The reaction O-AlEt2* + O3 → O-AlEt(OOOEt)* (oxidant's insertion; following O-H* + AlEt3 → O-AlEt2* + C2H6; the grafted Al is bonded to one O and one OH of the surface) on α-cristobalite SiO2(101) with 4.9 single silanols per nm² (1.63 nm² cell) was studied in RPBE//r2SCAN+rVV10 (remark: not checked against measurements; an electron probably moves on adsorption; the surface has already gained unpaired spins), where its adsorption energy before reaction (negative if bound) equals -0.86 eV. The etch step (*N)SiF3 + HF(g) → *NH + SiF4(g) (HF breaking the last Si-N back bond, with a neighbouring group of the surface as the proton's relay; once the site has reacted with 2 HF; the site also has a dative bond to *NH2) on β-Si3N4(10-10) surface with 4.5 NH2 groups and 4.5 NH groups per nm² (simulation box with 1.32 nm² in-plane area) was studied in r2SCAN+rVV10 (remark: not checked against measurements), where its reactant adsorption energy (negative if bound) equals -0.84 eV, its ΣE(isolated products) − ΣE(isolated reactants) equals -0.40 eV, its energy change on forming the adsorbed products from the separated reactants equals -0.83 eV and its energy required to desorb the volatile reaction product equals 0.43 eV. Within rev-vdW-DF2//r2SCAN+rVV10, the etch step (*Si)2(*SiBr)SiBr + F2(g) → (*Si)2SiBrF + *SiBrF (F2 breaking the Si-Si dimer bond) on Si(100)-(2×1):Br with one Br per dimer atom (simulation box with 1.18 nm² in-plane area) (remark: not checked against measurements) is found to have a reactant adsorption energy (negative if bound) of -0.25 eV, an energy change on forming the product from the separated reactants of -6.03 eV and a ΔEr for the best of the sites examined (separated reactants to product) of -6.13 eV. The etch step (*Ge)(*GeH)GeCl2 + HCl(g) → (*Ge)GeCl3 + *GeH2 (HCl breaking the Ge-Ge chain bond; once the site has reacted with 1 HCl) on H/Ge(110) at a coverage of one H on every top-layer Ge atom (simulation box with 1.36 nm² in-plane area) was studied in RPBE//r2SCAN+rVV10 (remark: not checked against measurements), where its reactant adsorption energy (negative if bound) equals -0.01 eV and its ΔEr for the best of the sites examined (separated reactants to product) equals 1.16 eV. The ligand transfer F* + HCOOH → HCOO* + HF, which hands HCOO to a top Zn atom (originally bonded to 5 F) on ZnF2 surface with (110) orientation (periodic surface cell, 1.65 nm² in area) was studied in rev-vdW-DF2//r2SCAN+rVV10 (remark: not checked against measurements), where its adsorption energy before reaction (negative if bound) equals -1.22 eV, its energy of the adsorbed product state with respect to the separated reactants equals -0.67 eV and its E_rxn for the most stable form of the surface found, isolated reactants to isolated products equals -0.49 eV. The ligand transfer F* + AlCl(CH3)2 → CH3* + AlFCl(CH3), which hands CH3 to a top Al atom (originally bonded to 3 O and 3 F; already with 2 CH3 in place of as many F) on F-terminated α-Al2O3(0001) (15.3 F/nm²) (periodic surface cell, 1.37 nm² in area) was studied in r2SCAN+rVV10 (remark: not checked against measurements), where its adsorption energy before reaction (negative if bound) equals -0.46 eV. The reaction Ni(CO)4 → Ni(CO)3* + CO (neutral ligand's displacement) on hydroxylated monoclinic HfO2(-111) with 2.3 terminal and 2.3 bridging OH/nm² (slab model with a 1.31 nm² lateral cell) was studied in r2SCAN+rVV10 (remark: not checked against measurements), where its adsorption energy before reaction (negative if bound) equals -0.82 eV, its energy change on going from the separated reactants to the separated products equals 0.27 eV, its reaction energy at the most stable site found, from separated reactants to separated products equals 0.18 eV, its pre-desorption reaction energy, from separated reactants to adsorbed products equals -0.34 eV and its E_des (product) equals 0.61 eV. The reaction Ge2H6(g) → Ge2H5* + H* (dissociative adsorption; Ge2H5 goes to the Ge atom and H to the Sn atom) at the two atoms of one dimer (bare Ge and bare Sn) on otherwise H-covered Ge(001)-2×1 (2.56 nm² cell) was studied in r2SCAN+rVV10 (remark: not checked against measurements), where its adsorption energy before reaction (negative if bound) equals -0.57 eV and its E(product) − E(separated reactants) equals -1.50 eV. Within HSE06-D3(BJ)//r2SCAN+rVV10, the reaction O-H* + Ti(NMe2)4 → O-Ti(NMe2)3* + HNMe2 (first ligand exchange) on hydroxylated (0001) slab of hexagonal La2O3 bearing 10.0 OH per square nanometer of surface (slab model with a 1.20 nm² lateral cell) (remark: not checked against measurements) is found to have an adsorption energy before reaction (negative if bound) of -1.54 eV, an energy change on going from the separated reactants to the separated products of -1.92 eV, a reaction energy at the most stable site found, from separated reactants to separated products of -2.17 eV, a pre-desorption reaction energy, from separated reactants to adsorbed products of -2.09 eV and an E_des (product) of 0.18 eV. Within rev-vdW-DF2//r2SCAN+rVV10, the reaction SiH3Cl(g) → SiH2Cl* + H* (dissociative adsorption) at neighbouring atoms of two dimers in one row (bare Ge and bare Ge) on adsorbate-free Si(001)-(2×1) (slab model with a 2.36 nm² lateral cell) (remark: not checked against measurements) is found to have an adsorption energy before reaction (negative if bound) of -0.47 eV. Within r2SCAN+rVV10, the reaction NH2(g) + H* → NH3(g) (abstraction by a radical) at a surface N atom on H-covered AlN(000-1) (H on three top atoms in four, 1.00 nm² cell) (remark: not checked against measurements) is found to have a reactant adsorption energy (negative if bound) of -0.57 eV, a final-state energy with the by-product desorbed, referenced to the isolated reactants of -0.08 eV, a pre-desorption reaction energy E_rxn (vs. separated reactants) of -0.52 eV and an energy cost of releasing the product molecule from the surface into the gas phase of 0.44 eV. Within ωB97M-V//r2SCAN+rVV10, the reaction SiH4(g) → SiH3* + H* (dissociative adsorption; SiH3 goes to the As atom and H to the Ga atom) at two top atoms that face each other across a trough (bare Ga and bare As) on clean GaAs(110) surface (slab model with a 1.35 nm² lateral cell) (remark: not checked against measurements) is found to have an adsorption energy before reaction (negative if bound) of -0.38 eV and an E(product) − E(separated reactants) of -0.28 eV. Within r2SCAN+rVV10, the ligand transfer F* + B(CH3)3 → CH3* + BF(CH3)2, which hands CH3 to a top Al atom (originally bonded to 4 F and 2 O) on AlOF in the amorphous phase (periodic surface cell, 1.39 nm² in area) (remark: not checked against measurements; one site of one small amorphous model; the starting site has a lower form) is found to have an adsorption energy before reaction (negative if bound) of -0.50 eV, an energy change of reaction, separated reactants to products after desorption of 0.71 eV and an energy of the adsorbed product state with respect to the separated reactants of 0.86 eV.